First-principles data

r²SCAN run on HfZr2VAl3 (P-6m2) finished: mass density = 6.35 g/cc, cohesive energy E_c = 5.06 eV/atom, DOS at E_F = 0.48 per eV per atom
r2SCAN+rVV10 run on potassium hexaiodotechnetate(IV) (#14) finished: maximum on-site magnetic moment = 2.37 Bohr magnetons, spontaneous magnetization = 0.00 T, FM stabilisation energy against the most favourable competing order = -10 meV per magnetic atom
r²SCAN run on ReW4Si2B (#140) finished: mass density = 15.37 g/cc, cohesive energy E_c = 7.01 eV/atom, DOS at E_F = 0.45 per eV per atom
DD-r2SCANH with spin-orbit coupling run on Cs3TaS4 (Pnma) finished: theoretical electronic band gap = 5.08 eV
r²SCAN run on LuTbCF2 (#156) finished: mass density = 8.90 g/cc, energy above the convex hull of competing phases = 5 meV per atom
r²SCAN run on Cs3Au3Sb2 (Cccm) finished: mass density = 6.31 g/cc, energy above the convex hull of competing phases = 29 meV per atom, cohesive energy E_c = 2.73 eV/atom
GGA-PBE run on MnRhBe2 (Fm-3m) finished: mass density = 6.94 g/cc, energy above the convex hull of competing phases = -3 meV per atom, cohesive energy E_c = 4.67 eV/atom, DOS at E_F = 0.33 per eV per atom
r²SCAN run on TaFeCo2 (P4/mmm) finished: mass density = 11.33 g/cc, energy above the convex hull of competing phases = 53 meV per atom, cohesive energy E_c = 5.68 eV/atom, DOS at E_F = 0.43 per eV per atom